Formula & Space group & Case & Method & Remark & Result \\
\hline
gaseous La(SH) & - & name: (sulfanyl)lanthanum & G0W0@ωB97X-D3(BJ)//ωB97X-D3(BJ) & not checked against measurements; spin-contaminated & binding energy of occupied level 1 (counted from the highest, with levels of like energy grouped) 5.7 eV; binding energy of occupied level 2 (counted from the highest, with levels of like energy grouped) 9.3 eV; binding energy of occupied level 3 (counted from the highest, with levels of like energy grouped) 9.8 eV; binding energy of occupied level 4 (counted from the highest, with levels of like energy grouped) 13.2 eV; binding energy of occupied level 5 (counted from the highest, with levels of like energy grouped) 20.9 eV; binding energy of occupied level 6 (counted from the highest, with levels of like energy grouped) 26.4 eV \\
BAs:Ge (F-43m, [Ge] = 1.1×10²¹ cm⁻³, 3.12% of the B sublattice) & - & neutral dopants on a regular lattice, r2SCAN cell of the dopant-free crystal, SOC off & DFT-r2SCAN & not checked against measurements & Fermi level above the conduction band edge (undoped host with as many electrons in jellium) 0.301 eV \\
TiSi$_2$ & Fddd & unsupported 1.24-nm-thick nanosheet with (111) faces, made, a the shortest and c the longest lattice parameter, 20-atomic-layer film, Si-terminated top and bottom by a cut 0.28 Å above the next Si layer, F coverage of 4.4 atoms/nm² as an ordered layer on the top face, temperature 300 K, transport direction [10$\bar{1}$] & RPBE on rescaled r²SCAN geometries & not checked against measurements & ballistic conductance per width 5.99 G₀/nm; ballistic conductance per cross-sectional area 0.371 ×10¹⁵ S/m²; ratio to the bulk's ballistic conductance per area 0.644; ratio to the bulk's conductivity (at the same constant relaxation time) 0.319 \\
bare Ir(111) & - & band of the skeletal bend at CH bonded to two C and Ru (mixed with the antisymmetric Ru-C stretch of CH bonded to two C and Ru; the lower in wavenumber of 2 such; 2 modes per cell) at the reacting site after the step RuCp2 → Ru(C5H5)* + C5H5*, 1.0 nm² cell & r²SCAN+rVV10 & such values missed their lab check in r2SCAN+rVV10; the product may have lower forms & harmonic wavenumber (intensity-weighted mean) 578 cm-1; harmonic wavenumber with D in place of H 509 cm-1 \\
clean Ge(001)-2×1 & - & reaction H2S(g) → SH* + H* (dissociative adsorption) at the two atoms of one dimer (bare Ge and bare Ge), 2.56 nm² cell & transition-state theory on HSE06-D3(BJ)//r²SCAN+rVV10 & r2SCAN+rVV10 missed its lab check on barriers & log10 of the rate of crossing the barrier in s⁻¹ (from the gas at 1 Torr, per free site, 500 °C) 4.7; log10 of the rate constant of crossing the barrier in s⁻¹ (from the adsorbed state, 300 °C) 9.2; log10 of the rate constant of crossing the barrier in s⁻¹ (from the adsorbed state, 400 °C) 9.6; log10 of the rate constant of crossing the barrier in s⁻¹ (from the adsorbed state, 500 °C) 10.0 \\
the reaction Ru(Me-amd)2(CO)2* → Ru(CH3NC(CH3)NCH2)(Me-amd)(CO)2* + H* on Al-terminated RuAl(100) precovered with 22.3 Ru per nm² & - & 1.61 nm² cell, Me-amd: N,N'-dimethylacetamidinate & r²SCAN+rVV10//rev-vdW-DF2 & the same calculation in rev-vdW-DF2 missed its lab check on clean surfaces' barriers; may include the slab's own magnetism; the search may have missed a lower arrangement of the layer & energy of the transition state relative to the gas-phase reactant -6.39 eV \\
Ti on Zr's site in a stack of orthorhombic Hf0.5Zr0.5O2 between TiN(111) electrodes with 5.6 more O per nm² & - & 3.0 Å from the electrode's outer plane at interface 2, at a site bonded to 6 O, 6.3×10¹³ per cm² & DFT-PBEsol & one site in one model & number of Bader electrons that the electrode gains from the defect -0.33; Bader charge of the Ti atom 1.97 e \\
hydroxylated m-HfO$_2$($\bar{1}$11) (2.3 terminal OH and 2.3 μ-OH per nm²) & - & band of the Hf-O stretch of OH bonded to Hf and Ru (one mode per cell) at the reacting site after the step O-H* + Ru(EtCp)(dmpd) → O-Ru(EtCp)* + Hdmpd (dmpd = 2,4-dimethylpentadienyl), simulation cell of 1.3 nm² & r²SCAN+rVV10 & the product may have lower forms & mean length of the stretching bonds 2.078 Å; Cartesian force constant between the bond's two atoms (along the bond) 10.3 eV/Å²; share of the named motion in the band 44 % \\
monoclinic HfO$_2$:S (P21/c, S on 3.12% of anion sites) & - & Hf$_{32}$O$_{62}$S$_2$ supercell, cell shape and volume relaxed to zero stress & DFT (LDA) & - & mean static permittivity (at fixed strain) 18.5; lowest principal static permittivity (at fixed strain) 15.2; middle principal static permittivity (at fixed strain) 19.2; highest principal static permittivity (at fixed strain) 21.2 \\
4H-SiC & - & N on the C site adjacent to B on the Si site, lowest-energy configuration for each charge state & DFT-HSE06 & not checked against measurements & change in formation energy at a hydrostatic volume change of -1.5% (charge 0) -161 meV; change in formation energy at a hydrostatic volume change of +1.5% (charge 0) 150 meV; change in formation energy at -2% biaxial strain in the (001) plane (charge 0) -621 meV; change in formation energy at +2% biaxial strain in the (001) plane (charge 0) 573 meV; change in formation energy at -1% strain under uniaxial stress along [100] (charge 0) -120 meV; change in formation energy at +1% strain under uniaxial stress along [100] (charge 0) 117 meV \\
w-AlN & - & Mn on the Al site, charge-neutral, N↑ − N↓ = 4 & r²SCAN + T-matrix & not checked against measurements; leaves out scattering by the defect's spin or reorientation & lowest resonant phonon-scattering frequency (sharp or broad, from the scattering phase shifts) 5.3 THz \\
O interstitial in amorphous Ga-Zn-O (Ga:Zn = 1:5) & - & averaged over sites & HSE06 + transition-state theory with r²SCAN prefactors & a learned potential made the glass; not checked against measurements; it may sooner change its charge at some sites; a lower hop is often missed & log10 of the lowest-barrier hop's rate per second (charge -2, the spare oxide ion moves on, at 100 °C) 3.0; log10 of the lowest-barrier hop's rate per second (charge -2, the spare oxide ion moves on, at 250 °C) 6.0; log10 of the lowest-barrier hop's rate per second (charge -2, the spare oxide ion moves on, at 400 °C) 7.6 \\
polar orthorhombic (Pca21) ZrO2 with Ba on 6.25% of the cation sites and compensating vacancies on 3.12% of the O sites & - & (111) film at 0% biaxial strain, one quasi-random Zr30Ba2O62 cell, uniform polarization reversal with oxygen crossing the cation planes, through Pbcm & HSE06 on r²SCAN+rVV10 geometries & not checked against measurements & switching barrier 135.8 meV per formula unit \\
dangling bond on Si bonded to two C and one O, near the interface between SiO$_2$ and the underlying 3C-SiC(001) & - & 0.8 Å into the 3C-SiC from interface 1, total charge +1, reaction: Si-H + H on an anion → bare Si + H2 & r²SCAN + transition-state theory with a kT/h prefactor & one path at one site in one model; a higher saddle may be missing; the same calculation in HSE06 missed its lab check & log10 of the zero-point-corrected forward rate per second (at 125 °C) 0.1; log10 of the zero-point-corrected forward rate per second (at 400 °C) 5.6; log10 of the zero-point-corrected reverse rate per second (at 125 °C) -1.9; log10 of the zero-point-corrected reverse rate per second (at 400 °C) 4.4 \\
Ti$_2$CN & I4$_1$/amd & B bound to the Ti vacancy, B next to 1 N and 2 C, including the vacancy's formation, B taken from α-rhombohedral B, removed Ti referred to the pure element & DFT-r2SCAN & not checked against measurements & solution energy (without zero-point energy) 5.02 eV \\
amorphous In-Zn oxide (In:Zn = 2:1) & - & O atom (bonded to 3 In and 1 Zn at 2.04 to 2.27 Å), defect-free, quenched sample 8 & LAK on r²SCAN geometries & such values missed their lab check; a learned potential made the glass & quadrupole coupling C_Q of ¹⁷O 2.10 MHz \\